| Crystal | Space group | Method | Result |
|---|---|---|---|
| BaRu₂Al₉ | P6/mmm, hexagonal | DFT (r2SCAN) | barium 5d density of states at the Fermi energy per eV per barium atom 0.22; ruthenium 4d density of states at the Fermi energy per eV per ruthenium atom 0.51; aluminum 3p density of states at the Fermi energy per eV per aluminum atom 0.33 |
| Cu6Au5In | Cmmm | DFT (r2SCAN) | copper 3d density of states at the Fermi energy per eV per copper atom 0.10; gold 5d density of states at the Fermi energy per eV per gold atom 0.088; indium 5s density of states at the Fermi energy per eV per indium atom 0.13; indium 5p density of states at the Fermi energy per eV per indium atom 0.50 |
| La₈RhIr₃Au₄ | R3̄m, rhombohedral | DFT (r2SCAN) | lanthanum 5d density of states at the Fermi energy per eV per lanthanum atom 0.48; lanthanum 4f density of states at the Fermi energy per eV per lanthanum atom 0.054; rhodium 4d density of states at the Fermi energy per eV per rhodium atom 0.076; iridium 5d density of states at the Fermi energy per eV per iridium atom 0.078; gold 5d density of states at the Fermi energy per eV per gold atom 0.026 |
| NbNiRu₂ | P4/mmm, tetragonal | DFT (r2SCAN) | niobium 4d density of states at the Fermi energy per eV per niobium atom 0.41; nickel 3d density of states at the Fermi energy per eV per nickel atom 0.44; ruthenium 4d density of states at the Fermi energy per eV per ruthenium atom 0.98 |
| La₂Mg₄NiAg | Amm2, orthorhombic | DFT (r2SCAN) | lanthanum 5d density of states at the Fermi energy per eV per lanthanum atom 0.98; lanthanum 4f density of states at the Fermi energy per eV per lanthanum atom 0.080; nickel 3d density of states at the Fermi energy per eV per nickel atom 0.31; silver 4d density of states at the Fermi energy per eV per silver atom 0.026 |
| Ca2YScTe4 | P2/m | r²SCAN+rVV10 | calcium 3d density of states at the Fermi energy per eV per calcium atom 0.29; yttrium 4d density of states at the Fermi energy per eV per yttrium atom 0.99; scandium 3d density of states at the Fermi energy per eV per scandium atom 1.77; tellurium 5s density of states at the Fermi energy per eV per tellurium atom 0.004; tellurium 5p density of states at the Fermi energy per eV per tellurium atom 0.059 |
| PdPt | I4₁/amd, tetragonal | DFT (r2SCAN) | palladium 4d density of states at the Fermi energy per eV per palladium atom 1.00; platinum 5d density of states at the Fermi energy per eV per platinum atom 1.16 |
| Hf₅Si₄ | P4₁2₁2, tetragonal | DFT (r2SCAN) | hafnium 5d density of states at the Fermi energy per eV per hafnium atom 0.76; silicon 3p density of states at the Fermi energy per eV per silicon atom 0.12 |
| Fr₄Ag₃F₁₀ | I4/mmm, tetragonal | DFT (r2SCAN) | silver 4d density of states at the Fermi energy per eV per silver atom 0.67; fluorine 2p density of states at the Fermi energy per eV per fluorine atom 0.16 |
| ZrCu₂Zn₃ | P6₃/mmc, hexagonal | DFT (r2SCAN) | zirconium 4d density of states at the Fermi energy per eV per zirconium atom 1.19; copper 3d density of states at the Fermi energy per eV per copper atom 0.080; zinc 3d density of states at the Fermi energy per eV per zinc atom 0.010 |
| Ga2GePo | I-42d | r²SCAN+rVV10 | gallium 4s density of states at the Fermi energy per eV per gallium atom 0.00; gallium 4p density of states at the Fermi energy per eV per gallium atom 0.00; germanium 4s density of states at the Fermi energy per eV per germanium atom 0.00; germanium 4p density of states at the Fermi energy per eV per germanium atom 0.002; polonium 6p density of states at the Fermi energy per eV per polonium atom 0.002 |
| Hf₃Ni₂Pd₂As₄ | Pm, monoclinic | DFT (r2SCAN) | hafnium 5d density of states at the Fermi energy per eV per hafnium atom 0.14; nickel 3d density of states at the Fermi energy per eV per nickel atom 0.13; palladium 4d density of states at the Fermi energy per eV per palladium atom 0.046; arsenic 4s density of states at the Fermi energy per eV per arsenic atom 0.004; arsenic 4p density of states at the Fermi energy per eV per arsenic atom 0.052 |
| Hf₂CoCuSn₂ | P3m1, trigonal | DFT (r2SCAN) | hafnium 5d density of states at the Fermi energy per eV per hafnium atom 0.14; cobalt 3d density of states at the Fermi energy per eV per cobalt atom 0.28; copper 3d density of states at the Fermi energy per eV per copper atom 0.013; tin 5s density of states at the Fermi energy per eV per tin atom 0.002; tin 5p density of states at the Fermi energy per eV per tin atom 0.034 |
| YTi₂Ru₃ | P4/mmm, tetragonal | DFT (r2SCAN) | yttrium 4d density of states at the Fermi energy per eV per yttrium atom 0.27; titanium 3d density of states at the Fermi energy per eV per titanium atom 0.24; ruthenium 4d density of states at the Fermi energy per eV per ruthenium atom 0.21 |
| MnFe | C2/m | DFT (r2SCAN) | manganese 3d density of states at the Fermi energy per eV per manganese atom 0.46; iron 3d density of states at the Fermi energy per eV per iron atom 0.62 |
| ordered NiGe₀.₁₂₅Si₀.₈₇₅ | P1̄, triclinic | DFT (r2SCAN) | nickel 3d density of states at the Fermi energy per eV per nickel atom 0.27; germanium 4s density of states at the Fermi energy per eV per germanium atom 0.057; germanium 4p density of states at the Fermi energy per eV per germanium atom 0.19; silicon 3p density of states at the Fermi energy per eV per silicon atom 0.18 |